Computed values

The etch step (*O)3Si(OH) + FNO(g) → (*O)3SiF + OH(NO)(g) (FNO replacing OH) on amorphous SiO2 surface with an OH density of 4.1 nm⁻² (at a site where one Si atom starts bonded to O at 1.59, O at 1.61, O at 1.64, O at 1.65 Å, 1.45 nm² cell) was studied in transition-state theory on ωB97M-V//r2SCAN+rVV10 with a CCSD(T) cluster correction (remark: r2SCAN+rVV10 missed its lab check on barriers; a lower path may exist; one patch of a glass that a learned potential made; one site of one small amorphous model; the saddle may be that of another motion; the surface is metastable, as it has a lower form), where its log10 of the rate of passing over the activation barrier in s⁻¹ per available site, gas reactant at 1 Torr, 25 °C equals -4.5, its log10 of the rate of passing over the activation barrier in s⁻¹ per available site, gas reactant at 1 Torr, 250 °C equals -2.4, its log10 of the rate of passing over the activation barrier in s⁻¹ per available site, gas reactant at 1 Torr, 600 °C equals -1.1, its log10 k (k in s⁻¹) at 25 °C, starting from the adsorbed state equals -0.2, its log10 k (k in s⁻¹) at 250 °C, starting from the adsorbed state equals 4.7 and its log10 k (k in s⁻¹) at 600 °C, starting from the adsorbed state equals 7.4.

Within RPBE//rev-vdW-DF2, acac adsorbed on Ru(0001) (acac: acetylacetonate) (remark: the same calculation in rev-vdW-DF2 missed its lab check) is found to have a ΔEf (vs. CH4(g), H2O(g), H2(g)) of 6.27 eV.

An O atom (bonded to 3 In; 3.66 Å from the defect) at an O vacancy holding one H (charge -1; as H on metal; the missing O was bonded to 1 In, 1 Ga and 1 Zn; nearest metals Zn at 1.8 Å, In at 1.8 Å, In at 2.8 Å, In at 2.9 Å and Ga at 3.1 Å) in In-Ga-Zn oxide (amorphous, 4:2:3 metal atomic ratio) was studied in r²SCAN (remark: such values missed their lab check; a learned potential made the glass; metals trap two of the electrons, and in HSE06 such forms are almost never as stable as charge +1; the sign means little, as η is near 1), where its ¹⁷O quadrupole coupling C_Q (eQV_zz/h) equals -4.08 MHz and its quadrupolar asymmetry equals 0.97.

An O atom (neighbours Ga at 1.88 Å (which has 4 O), Ga at 1.95 Å (6 O), In at 2.08 Å (5 O); H at 2.21 Å; 2.21 Å from the defect) at an O vacancy holding two H (charge +1; as two H on metals; the missing O was bonded to 1 In and 3 Ga; nearest metals Ga at 2.1 Å, Ga at 2.3 Å, In at 2.3 Å, Ga at 2.9 Å and In at 3.6 Å) in amorphous In-Ga oxide (In:Ga = 1:5) was studied in LAK on r2SCAN geometries (remark: a learned potential made the glass; the structure isn't a minimum in HSE06; this form is never the stable one in HSE06), where its ¹⁷O isotropic hyperfine coupling constant equals -35.4 MHz, its smallest-magnitude principal value of the ¹⁷O hyperfine tensor equals -16.2 MHz, its oxygen-17 principal hyperfine parameter A of intermediate magnitude equals -16.9 MHz and its ¹⁷O hyperfine principal value (largest in magnitude) equals -73.1 MHz.

an isolated pair of neutral I and Tl atoms (lowest electronic state found, spin-unrestricted) was studied in scalar-relativistic r2SCAN, where its expectation value of the total spin-squared operator S² at r = 0.4 Å equals 6.01, its expectation value of the total spin-squared operator S² at r = 0.45 Å equals 6.01, its expectation value of the total spin-squared operator S² at r = 0.5 Å equals 2.01, its expectation value of the total spin-squared operator S² at r = 0.6 Å equals 6.01, its expectation value of the total spin-squared operator S² at r = 0.7 Å equals 2.00 and its expectation value of the total spin-squared operator S² at r = 0.8 Å equals 6.01.

Within HSE, the complex formed by Al incorporated on the La sublattice and H at an interstitial site in hexagonal lanthanum oxide (P-3m1, trigonal) (in its lowest form at each charge) (remark: not checked against measurements) is found to have a V_rel (q = +1, EF = VBM) of -0.7 Å3, an Ω_rel for q = +1 with EF at the conduction-band minimum of 0.1 Å3, a dE_f/dε_∥ ((001) biaxial strain, tension positive, charge state +1, EF = E_VBM) of 203 meV/%, a dE_f/dε for uniaxial stress ∥ [100] (ε > 0 in tension, q = +1, EF = E_VBM, min. over orientations) of -3 meV/% and a max ∂E_form/∂ε for [100] uniaxial stress, tension positive, maximum taken over orientations, charge state q = +1, εF = VBM of 55 meV/%.

an SnS-type monolayer of GeS (at -1% biaxial strain, relaxed from a polar start) was studied in LDA (remark: not checked against measurements), where its 2D membrane stress in the armchair (AC) direction (+ tensile, − compressive) equals -0.67 N/m and its in-plane 2D stress along zigzag (negative if compressive) equals -0.97 N/m.

TiO(C2H3O2)(H2O)4⁺ (aq) (distorted pentagonal bipyramidal, singlet, ligand bound by 2 carboxyl O; ligand, in any protonation state: acetate) was studied in ωB97M-V/SMD//B3LYP-D4 with no outer waters, where its HOMO energy equals -11.248 eV, its E_LUMO (possibly a diffuse state) equals 0.456 eV, its gas-to-solution transfer energy (continuum solvent model) equals -400.5 kJ/mol and its dipole moment about the center of mass equals 16.69 D.

Within r²SCAN, interstitial H at the (131) twin grain boundary in C54-phase TiSi2 (most stable interstitial site, one solute atom per 0.73 nm², with a the shortest axis and c the longest) (remark: not checked against measurements) is found to have a segregation energy relative to an interstitial site in bulk TiSi2 (negative = favourable) of -0.27 eV.

the dipolar dissociation (DD) channel e⁻ + CFBr2I → I⁻ + [CFBr2]⁺ + e⁻ (gas phase) was studied in ωB97M-V//ωB97X-D3(BJ) (remark: not checked against measurements), where its thermodynamic threshold energy at 0 K equals 6.83 eV.

Within HSE06 ΔSCF, the mean line of the regular Si atoms inside the amorphous SiO2 in a stack of o-phase Hf0.5Zr0.5O2(100) on an amorphous SiO2 layer (remark: one small model of the interface; the alloy is an ordered stand-in) is found to have a core-level Si 2p binding energy (from the valence band maximum of orthorhombic Hf0.5Zr0.5O2, calibrated to one measured line) of 100.08 eV.

a 3-atom In cluster on bare NiSi(010), in the setting Pnma, whose b is the shortest axis (lowest flat-lying form) was studied in r2SCAN+rVV10 (remark: the thin slab distorts; the surface is metastable, as it has a lower form), where its shortest In-In internuclear distance in the cluster equals 3.32 Å, its closest contact with a surface Ni atom equals 2.58 Å, its sum of the Bader charges of the cluster atoms equals 1.11 e, its net spin magnetization of the cluster by Hirshfeld partitioning equals 0.0 Bohr magnetons and its adhesion energy from a single-point free-cluster reference at the supported geometry (positive if bound) equals 7.60 eV.